First-principles data

Task: estimate the harmonic transition-state theory on RPBE//rev-vdW-DF2 result for the reaction Mo(EtCp)2* + O* → Mo(EtCp)* + cyclo[C(CH2CH3)(O)CHCHCHCH]* on Mo(110) (remark: the saddle is only one stage's, and another may be higher; a lower path, on which other bonds change too, may exist; DFT didn't follow the whole path).
Answer: log10(kf/s⁻¹) at 200 °C, per site at unit coverages -18.6, log10(kf/s⁻¹) at 300 °C, per site at unit coverages -13.2, log10(kf/s⁻¹) at 400 °C, per site at unit coverages -9.4 and log10 kb (s⁻¹ per site, unit coverages) at 300 °C 2.8

Task: estimate the harmonic transition-state theory on optB88-vdW//rev-vdW-DF2 result for the reaction Ru(cod)(CO)3* + O* → Ru(cod)(CO)2* + CO2* on Ru(0001) (cod: 1,5-cyclooctadiene) (remark: the same calculation in rev-vdW-DF2 missed its lab check on barriers; a ligand is bound by another atom than usual; only an estimate, as no saddle converged).
Answer: log10(kf/s⁻¹) at 200 °C, per site at unit coverages -6.3, log10(kf/s⁻¹) at 300 °C, per site at unit coverages -2.8 and log10(kf/s⁻¹) at 400 °C, per site at unit coverages -0.3